Within HSE06+BSE, BeHF (space group I2$_{1}$2$_{1}$2$_{1}$) is found to have a binding energy of the lowest direct exciton of 1.688 eV, an energy of the lowest bright exciton of 6.155 eV and a refractive index at 589 nm with excitons of 1.582.

Within LDA, TlPF$_{6}$ (thallium hexafluorophosphate) (space group R$\bar{3}$m) (+0.8% equibiaxial strain in (0001)) is found to have an energy relative to the unstrained cell of 0.248 meV/atom and a mean in-plane stress, positive in tension of 0.536 GPa.

CrO (chromium(II) oxide) (space group P4$_{2}$/mmc) was studied in PBEsol (remark: not the ground state; without LO-TO splitting), where its highest zone-center phonon equals 638 cm-1.

Within MS-B86bl, NbMn4Al (space group F-43m) is found to have a density of states within about 0.2 eV of the Fermi level of 0.821 states/eV per atom, a spin polarisation near the Fermi level of 38.43 % and a largest spin moment on one atom of 0.916 μB.